Computed values

Q: What does r2SCAN give for orthorhombic TiNiSi in Pnma?
A: The density is 5.75 g/cm³, the energy above competing phases is -82 meV/atom, the cohesive energy is 5.52 eV/atom and the states at Fermi level is 0.12 per eV per atom.

Q: What does r2SCAN give for NaTi3ReRu2AlBi in I-4m2?
A: The density is 8.02 g/cm³, the cohesive energy is 5.15 eV/atom and the states at Fermi level is 0.35 per eV per atom.

Q: What does r2SCAN give for Al15BCo15Ru in #8?
A: The density is 6.47 g/cm³, the energy above competing phases is 51 meV/atom, the cohesive energy is 4.77 eV/atom and the states at Fermi level is 0.15 per eV per atom.

Task: estimate the r2SCAN+rVV10 result for BiNaSe2 in #166.
Answer: density 6.13 g/cm³, energy above competing phases -77 meV/atom and cohesive energy 3.13 eV/atom
Experimentally, BiNaSe2 (NaCl type, disordered cations, Fm-3m) has a density of 6.4 g/cm³ (powder, pycnometer).